Computed values

With DFT (PBEsol), we obtain for NiAu2AgIn [P3m1] (remark: without LO-TO splitting) a top zone-centre optical mode of 204 1/cm.
With r2SCAN meta-GGA, we obtain for Sr5MgO6 [C2/m] (under biaxial strain of +3% in the (100) plane) (remark: without LO-TO splitting) a top zone-centre optical mode of 445 1/cm.
With MACE-MPA-0 (machine-learned potential), we obtain for Ti3MoCN [Imm2] (remark: without LO-TO splitting) a top zone-centre optical mode of 656 1/cm.
Calculations on LuAs2O4Cl [P4/mmm] with MACE-MPA-0 (machine-learned potential) (remark: without LO-TO splitting) yield a top zone-centre optical mode of 557 1/cm.